Simulation summary

## dried amorphous SiO2 substrate with exposed, strained silicon sites and 1.4 × 10¹⁴ free OH groups per cm², C atom (in C2H5; bonded to 3 H and C) of reacted AlEt3 (split into C4H10Al (on O) and C2H5 (on Si)), adsorbate coverage of 0.69 per nm²
PBEsol ΔSCF on r2SCAN+rVV10 geometries results
remark: its lab check passed, but had no case like this; one small patch, and a learned potential made the glass; the surface is metastable, as it has a lower form; other products may be lower
core-level C 1s binding energy (from the vacuum level of the adsorbate-free surface, calibrated to one measured line): 290.59 eV

## indium gallium zinc oxide (ZnInGaO4) (R3m, No. 160), vanadium-for-In substitution, ordered cell, defect charge +2
hybrid DFT (HSE06) results
remark: its small supercell probably lowers the symmetry
distance from V to O (the nearest O): 1.76 Å
stretching force constant between V and O (the nearest O): 15.1 eV/Å²
distance from V to O (the 2nd to 3rd nearest O): 1.77 Å
stretching force constant between V and O (the 2nd to 3rd nearest O): 14.0 eV/Å²
distance from V to O (the 4th to 5th nearest O): 2.13 Å
stretching force constant between V and O (the 4th to 5th nearest O): -2.1 eV/Å²

## stack of amorphous Al2O3 on bixbyite In2O3(001), the stack's interface 1
TASK results
remark: one small model of the interface; the same calculation in HSE06 missed its lab check
valence band offset (VBM of bixbyite In2O3 less that of amorphous Al2O3): 0.13 eV
conduction band offset (CBM of amorphous Al2O3 less that of bixbyite In2O3): 3.32 eV

## gas-phase dissociative ionization e⁻ + SiMe3(tBu) → SiMe2(tBu) + CH3⁺ + 2 e⁻
B2GP-PLYP-D3(BJ)//ωB97X-D3(BJ) results
remark: not checked against measurements
thermochemical threshold energy at 0 K: 13.62 eV

## t-HfO2 (110) slab in vacuum (P42/nmc, 3 cation layers), hkl relative to a 3.6 Å × 3.6 Å × 5.2 Å cell, unpassivated
LDA on r2SCAN+rVV10 geometries results
remark: not checked against measurements; the film left that phase as it relaxed, and what it became depends on the search
excess energy per surface area (mean of both faces, relative to the crystal): 1.674 J/m²
energy relative to the bulk monoclinic (P21/c) phase: 1020.0 meV per cation
magnitude of the difference between its faces' vacuum levels: 0.01 eV

## slab of Si(100)-(2×1) with each dimer atom capped by one H and 6.8 caps per nm² subsequently exchanged for Cl, recoil ejection of SiCl from the surface, 9.526 eV of recoil energy imparted along the outward normal to the entire SiCl moiety, attached via 3 Si–Si bonds with its Si lying 1.94 Å beneath the topmost atom, 1.18 nm² simulation cell, 0 K, single run
r2SCAN molecular dynamics results
magnetic moment within the SiCl's atomic spheres (at 9.72 fs): 0.00 μB
magnetic moment within the SiCl's atomic spheres (at 20.19 fs): 0.00 μB
magnetic moment within the SiCl's atomic spheres (at 33.85 fs): 0.00 μB
magnetic moment within the SiCl's atomic spheres (at 50.62 fs): 0.00 μB
magnetic moment within the SiCl's atomic spheres (at 69.29 fs): 0.00 μB
magnetic moment within the SiCl's atomic spheres (at 91.66 fs): 0.00 μB

## rock salt-type GaN:Sc (20.8% of cations), fully relaxed Ga38Sc10N48 supercell, one special quasi-random structure
r2SCAN+rVV10 results
remark: this method missed its lab check
energy relative to the wurtzite phase: 532.3 meV per formula unit

## Mo_n cluster (n = 6) adsorbed on a 1T-phase HfS2 monolayer, non-reacted adsorption configuration
r2SCAN+rVV10 results
remark: this method missed its lab check; rests on an intact structure that is metastable against reacting with the surface; the program warned about an electronic state; the flat form isn't level
energy of the heaped or upright form less the flat-lying form: -1.80 eV

## bare Mo(110) slab, phenylphosphonic acid adsorbed, slab cell with a surface area of 1.12 nm²
rev-vdW-DF2//r2SCAN+rVV10 results
remark: this method missed its lab check on desorption
molecular adsorption energy (negative if bound): -3.79 eV

## In-Ga-Zn oxide (amorphous, 5:1:6 metal atomic ratio), In atom (with a share of the trapped electrons; neighbours O at 2.20, 2.21, 2.22, 2.30 and 2.45 Å; nearest metal Ga at 2.71 Å; 1.98 Å from the defect) at an O vacancy (charge 0; the missing O was bonded to 1 In, 1 Ga and 2 Zn; nearest metals Ga at 1.5 Å, In at 2.0 Å, Zn at 2.1 Å, Zn at 2.8 Å and Zn at 2.9 Å)
LAK ΔSCF on r2SCAN geometries results
remark: not checked against measurements; a learned potential made the glass
core-level In 3d binding-energy shift (relative to its element's mean in the defect-free film): -0.27 eV

## one I atom filling a monovacancy 4.4 Å beneath the Ir(111) surface
RPBE on rescaled rev-vdW-DF2 geometries results
remark: the same calculation in rev-vdW-DF2 missed its lab check on pure metals
substitution energy (I taken from gaseous HI minus ½ H2, Ir returned to solid Ir): 4.92 eV

## InGaZnO4:Si (R3m, 11.1% substitution on the Ga site, [Si] = 1.4×10²¹ cm⁻³), non-SOC calculation, crystal with distinct Ga and Zn layers, ordered array of charge-neutral dopants, undoped lattice constants from r2SCAN
TASK on r2SCAN geometries results
remark: the same calculation in HSE06 missed its lab check
calculated change in the band gap (undoped host with as many electrons in jellium): -0.034 eV
rise of the absorption edge (undoped host with as many electrons in jellium): 1.243 eV
optical effective mass (undoped host with as many electrons in jellium): 0.473 m_e
unscreened plasma energy (undoped host with as many electrons in jellium): 1.99 eV

## one Mn atom on free-standing monolayer h-BN with a single N vacancy
r2SCAN+rVV10 results
remark: this method missed its lab check
binding energy (at its deepest site, against the free atom, positive if bound): 2.53 eV
energy relative to bulk Mn (at its deepest site): 0.93 eV
energy relative to an adatom on the pristine sheet (at its deepest site): -2.36 eV

## In-Ga-Zn oxide (amorphous, 3:1:2 metal atomic ratio), O atom (neighbours In at 2.04 Å (which has 5 O), In at 2.07 Å (5 O), In at 2.08 Å (5 O)), pristine, quenched model 3, 1 eV broadening, energies calibrated against the measured ZnO peak
r2SCAN with a full core hole results
remark: such values missed their lab check; a learned potential made the glass
onset of the O K-edge absorption (where the cross-section reaches 0.25 Mb): 531.50 eV
centroid of the O K-edge absorption (over 528 to 548 eV): 538.51 eV
peak energy of the O K-edge absorption (1st of 3 peaks): 533.2 eV
peak energy of the O K-edge absorption (2nd of 3 peaks): 535.5 eV
peak energy of the O K-edge absorption (3rd of 3 peaks): 546.8 eV

## centrosymmetric orthorhombic (Pbcn) Hf0.5Zr0.5O2 with Ge dopants on 3.12% of the metal sites, fully relaxed Zr16Hf15GeO64 supercell, one special quasi-random structure
DFT (r2SCAN) results
remark: not checked against measurements
shortest edge of the pseudocubic cell: 4.935 Å
middle edge of the pseudocubic cell: 5.210 Å
longest edge of the pseudocubic cell: 5.710 Å

## amorphous Al2O3 with 7.2 OH groups/nm², F atom (bonded to C, and to Al of the surface) of intact adsorbed CH3F, adsorbate coverage of 0.90 per nm²
HSE06 ΔSCF on r2SCAN+rVV10 geometries results
remark: not checked against measurements; one small patch, and a learned potential made the glass; the surface is metastable, as it has a lower form
core-level F 1s binding-energy shift (relative to F bonded to C in gaseous CH3F): 0.42 eV

## reaction SiOC(CH3)(CHC(CH3)(O))* → acac* + Si* on Si-terminated CoSi2(111), acac: acetylacetonate
harmonic transition-state theory on r2SCAN+rVV10//rev-vdW-DF2 results
remark: the same calculation in rev-vdW-DF2 missed its lab check on barriers
log10 of the forward rate constant in s⁻¹ (200 °C): 0.2
log10 of the forward rate constant in s⁻¹ (300 °C): 2.5
log10 of the forward rate constant in s⁻¹ (400 °C): 4.2
log10 of the backward rate constant in s⁻¹ (300 °C, per site at unit coverages): 4.5

## In-Ga-Zn oxide (amorphous, 1:3:2 metal atomic ratio), O atom (bonded to 1 In and 2 Zn; 2.97 Å from the defect) at interstitial H (charge -1; as a hydroxyl; nearest metals Ga at 2.4 Å, Ga at 2.5 Å, Zn at 2.6 Å, Zn at 2.7 Å and In at 2.8 Å)
HSE06 on r2SCAN geometries results
remark: such values missed their lab check; a learned potential made the glass; metals trap two of the electrons, and in HSE06 such forms are almost never as stable as charge +1; the sign means little, as η is near 1
quadrupole coupling C_Q of ¹⁷O: -4.95 MHz

## gallium-doped Al0.67Sc0.33N, hexagonal BN-like polymorph with planarity enforced, 16.7% cation-site doping, film constrained in plane to the (0001) net of the wurtzite phase, equibiaxial strain +2%, alloy modeled by one Al24Sc16Ga8N48 SQS
r2SCAN+rVV10 results
remark: not checked against measurements
energy relative to the wurtzite film: 152.8 meV per formula unit

## the gas-phase reaction Pt(dmae)2 → Pt(dmae) + dmae, dmae: 2-dimethylaminoethoxo
ωB97M-V//PBE0-D3(BJ) results
remark: not checked against measurements; unsure, as CCSD(T) disagrees
bond dissociation enthalpy at 298 K: 512.7 kJ/mol
Gibbs energy of reaction at 298 K and 1 bar: 437 kJ/mol
Gibbs energy of reaction at 500 K and 1 bar: 384 kJ/mol
Gibbs energy of reaction at 700 K and 1 bar: 332 kJ/mol

## hydroxylated ZrO2(-111) in the monoclinic phase, with 4.5 bridging OH/nm², reaction O-H* + Ru(tmm)(CO)3 → O-Ru(CO)3(tmm·H)* (Ru(tmm)(CO)3 = tricarbonyl(trimethylenemethane)ruthenium) at a full inhibitor layer of (dimethylamino)trimethylsilane (bound by SiMe3(NMe2) + H* → SiC3H9* + C2H7N; 3.0 per nm²), at a gas pressure of 10 Pa, in a 1.33 nm² simulation cell
transition-state theory on rev-vdW-DF2//r2SCAN+rVV10 results
remark: not checked against measurements; from a constrained structure, not a true saddle; with estimated vibrations
log10 of the rate constant of the reaction from the adsorbed state in s⁻¹ (250 °C): -28.3

## substitutional In at the Rh site 2.3 Å below the Al/Rh-terminated RhAl(110) surface
r2SCAN+rVV10 on rescaled rev-vdW-DF2 geometries results
remark: the same calculation in rev-vdW-DF2 missed its lab check on pure metals; metastable, as a structure with a displaced host atom lies over 1 eV lower
substitution energy (In taken from gaseous InH3 minus 3/2 H2, Rh returned to solid Rh): 1.07 eV
segregation energy (from the like site 4.3 Å deep, negative if this site is favored): -0.98 eV

## Ge dangling bond back-bonded to two Ge and one O near the GeO2/Ge(001) interface, 0.9 Å into the Ge from interface 1, total charge 0, reaction: Ge-H + H′2 → Ge-H′ + HH′
r2SCAN + transition-state theory with a kT/h prefactor results
remark: one path at one site in one model; an end point may not be fully relaxed; more than one step, with one saddle converged; not checked against measurements
log10 of the zero-point-corrected forward rate per second (at 125 °C): -17.8
log10 of the zero-point-corrected forward rate per second (at 400 °C): -5.0

## bare Rh(111), surface Rh atom (bonded to H and 9 Rh, and to C and Co of the adsorbate; 0.1 Å above the adsorbate-free surface's top heavy atom) beside reacted dicobalt hexacarbonyl tert-butylacetylene (split into C10H10Co2O4 (on Rh) and 2 × CO (on Rh)), coverage 1.01 per nm²
r2SCAN ΔSCF on r2SCAN+rVV10 geometries results
remark: its lab check passed, but had no case like this; other products may be lower
core-level Rh 3d5/2 binding energy (from the Fermi level, calibrated to one measured line): 307.08 eV
core-level Rh 3d5/2 binding-energy shift (relative to the substrate's own line): -0.14 eV
initial-state part of the Rh 3d5/2 shift (relative to the substrate's own line): -0.31 eV
final-state (screening) part of the Rh 3d5/2 shift (relative to the substrate's own line): 0.17 eV

## oxidation of the Ge–Si bond in the SiGe cluster model Ge(SiH3)(OH)2-SiH3 by H2SO5 in aqueous solution, 3 more explicit waters, c(etchant) = 1 mol/L, etchant preassembled, oxidation in multiple steps
PBE0-D3(BJ)/SMD//B3LYP-D4 results
remark: this method missed its lab check; a lower path may exist; ωB97M-V's barriers for Ge and SiGe are far above those from measured etch rates
Gibbs energy barrier at 25 °C (largest rise from the reactants or any minimum reached first): 79.1 kJ/mol
log10 of the Eyring rate per bond in s⁻¹ (25 °C, 1 mol/L of preassociated etchant): -1.1

## the asymmetric 61.9° grain boundary (1 -5 5)/(-7 -1 1) (Σ17) in bcc Nb
LAK + Landauer transport results
remark: the same calculation in r2SCAN missed its lab check; may depend on the cell's size
specific resistance: 0.696 fΩ m²
mean electron reflection probability (incident from the (1 -5 5) grain): 56.0 %
mean electron reflection probability (incident from the (-7 -1 1) grain): 57.3 %
Landauer conductance per area: 0.8134 ×10¹⁵ S/m²

## SiCl3OCH(CH2N(CH3)2)(CH3)* on Ni-terminated δ-Ni2Si(100) (b < a < c setting)
detailed balance with unit sticking on optB88-vdW//rev-vdW-DF2 results
remark: the same calculation in rev-vdW-DF2 missed its lab check on binding energies
log10 of the desorption rate constant in s⁻¹ (200 °C): -0.5
log10 of the desorption rate constant in s⁻¹ (300 °C): 2.8
log10 of the desorption rate constant in s⁻¹ (400 °C): 5.1

## Nb_W in free-standing monolayer 2H-WTe2
dielectric-dependent range-separated hybrid r2SCAN results
remark: a charge is only barely stable
most stable charge with Fermi level in mid gap: -1 e
highest stable charge: 1 e
lowest stable charge: -1 e

## oxygen interstitial close to the amorphous HfO2/amorphous In3GaZn2O8 interface, 5.8 Å into the amorphous In3GaZn2O8 from interface 2, bonded to 1 O at charge +2, bonded to 1 Ga + 2 In + 1 Zn at charge -2
DFT (r2SCAN) results
remark: one site in one model; the defect moves or rebonds away from this site; not converged with the cell's size; the same calculation in HSE06 missed its lab check
effective correlation energy U (charge 0): 0.99 eV
effective correlation energy U (charge -1): -0.30 eV

## wurtzite gallium nitride, point defect Fe_i, charge +3, spin 5/2, about C3v symmetry, nucleus: N with 4 Ga at 1.96 to 2.02 Å, 2.53 Å from the atom with the most spin, mean of 3 alike
hybrid DFT (HSE06) results
principal ¹⁴N hyperfine value (smallest in size): 1.58 MHz
principal ¹⁴N hyperfine value (middle in size): 1.62 MHz
principal ¹⁴N hyperfine value (largest in size): 4.72 MHz
core-polarization part of the isotropic ¹⁴N hyperfine coupling: -0.80 MHz

## the aqueous equilibrium [Si(C6H4O2)(OH)3]⁻ ⇌ [SiO(C6H4O2)(OH)2]²⁻ + H⁺, ligand, in any protonation state: catecholate
ωB97M-V/SMD//B3LYP-D4 with no outer waters and a literature proton hydration energy results
remark: this method missed its lab check; the method's mean absolute error on like measurements is 4.1 log units
pKa at 25 °C: 20.2
standard Gibbs energy of reaction at 25 °C: 115.4 kJ/mol

## (2×2) oxygen-covered Ru(0001) surface (¼ ML in threefold hcp sites), tricarbonyl(trimethylenemethane)ruthenium adsorbed, slab cell with a surface area of 1.01 nm²
rev-vdW-DF2//r2SCAN+rVV10 results
remark: not checked against measurements
molecular adsorption energy (negative if bound): -2.79 eV